Calculated properties

r2SCAN meta-GGA predicts that VAg (P4/nmm) (on the lattice of TiAg) (remark: doubtful) has an average vF of 3.477 10⁵ m/s.

TASK gives Sc₂AuIn (P4/mmm, no. 123) (at p = 1 GPa) (remark: doubtful) an average vF of 4.795 10⁵ m/s.

DFT (PBEsol) gives CaGe (Cmcm, no. 63) (under biaxial strain of +1.5% in the (001) plane) (remark: doubtful) an average vF of 3.778 10⁵ m/s.

WC gives Ni₂AgZn (Fm3̄m, no. 225) (at p = 16 GPa) (remark: doubtful) an average vF of 5.860 10⁵ m/s.

HSE06 hybrid DFT gives TiPtAuLi (I4̄m2, no. 119) (cell parameters taken from TiPtAuCu) an average vF of 3.799 10⁵ m/s.

r2SCAN meta-GGA gives YAu₂In (Fm3̄m, no. 225) (cell parameters taken from ZrAu₂In) (remark: doubtful) an average vF of 8.871 10⁵ m/s.

DFT (PBEsol) predicts that L12 TiPd₃ (under biaxial strain of -1.5% in the (111) plane) has an average vF of 2.173 10⁵ m/s, a strain energy Es of 9.057 meV/atom and an average in-plane normal stress (+ tensile, − compressive) of -6.950 GPa.

r2SCAN meta-GGA gives FeSi (Pm-3m) (+2% biaxial strain in the (110) plane, other dimensions held) (remark: doubtful) an average vF of 1.524 10⁵ m/s.

AM05 gives YAu₂Al (Fm3̄m, no. 225) (remark: doubtful) an average vF of 7.850 10⁵ m/s.

BLYP predicts that Sc₂ZrZn (P4/mmm, no. 123) (remark: doubtful) has an average vF of 2.252 10⁵ m/s.

DFT-LDA predicts that Ti₂N (P3̄m1, no. 164) (cell parameters taken from Hf₂N) has an average vF of 1.893 10⁵ m/s.

v2-sregTM gives LaCaNiCu (Amm2, no. 38) (remark: doubtful) an average vF of 3.339 10⁵ m/s.

DFT-LDA gives Ir₃Li (P4/mmm, no. 123) (cell parameters taken from Ir₃Zn) an average vF of 4.671 10⁵ m/s.

DFT (PBEsol) predicts that Nb₂CrRu (Fm3̄m, no. 225) (remark: doubtful) has an average vF of 3.481 10⁵ m/s.

optB88-vdW gives Hf2SiGe (Amm2) (on the lattice of Ti2SiGe) (remark: doubtful) an average vF of 5.036 10⁵ m/s.

LDA (VWN)+SOC predicts that AgPdZn2 (P4/mmm) (remark: doubtful) has an average vF of 9.426 10⁵ m/s.

HSE06 hybrid DFT gives GaAl₃ (Cmmm, no. 65) (remark: doubtful) an average vF of 11.73 10⁵ m/s.

MS2 predicts that TiSi (P4/mmm, no. 123) (cell parameters taken from TiAl) (remark: doubtful) has an average vF of 4.243 10⁵ m/s.

HSE06 hybrid DFT predicts that ZnSi (R3̄m, no. 166) (cell parameters taken from ZnAl) (remark: doubtful) has an average vF of 12.74 10⁵ m/s.

r2SCAN meta-GGA gives Pt₃Cu (I4/mmm, no. 139) (remark: doubtful) an average vF of 2.700 10⁵ m/s.

r²SCAN+rVV10 predicts that SnAgGe (F4̄3m, no. 216) (cell parameters taken from SnPtGe) (remark: doubtful) has an average vF of 9.806 10⁵ m/s.

r2SCAN meta-GGA gives Pd₃Rh (Pm3̄m, no. 221) (cell parameters taken from Pd₃Ag) (remark: doubtful) an average vF of 2.508 10⁵ m/s.

DFT-LDA predicts that Ta₂RhCo (P4/mmm, no. 123) (remark: doubtful) has an average vF of 3.872 10⁵ m/s.

DFT (PBEsol) predicts that Ca3Mg (P-6m2) (remark: doubtful) has an average vF of 2.755 10⁵ m/s.

rev-vdW-DF2 predicts that Ca₂AgSn (P4/mmm, no. 123) (remark: doubtful) has an average vF of 7.017 10⁵ m/s.

rev-vdW-DF2 gives PtTe (P42/mmc) (remark: doubtful) an average vF of 3.326 10⁵ m/s.

DFT (PBEsol) gives AgZn₃ (I4/mmm, no. 139) (cell parameters taken from PdZn₃) (remark: doubtful) an average vF of 11.41 10⁵ m/s.

DFT-LDA predicts that SrMg2La (P4/mmm) (remark: doubtful) has an average vF of 2.776 10⁵ m/s.

BEEF-vdW gives ZnMg (R3̄m, no. 166) (remark: doubtful) an average vF of 9.003 10⁵ m/s.

WC gives Zr₃In (Pmmm, no. 47) (remark: doubtful) an average vF of 2.683 10⁵ m/s.

TPSS gives Ca₂AuIn (P4/mmm, no. 123) (remark: doubtful) an average vF of 5.294 10⁵ m/s.

HSEsol gives InAl₂ (I4/mmm, no. 139) (remark: doubtful) an average vF of 12.53 10⁵ m/s.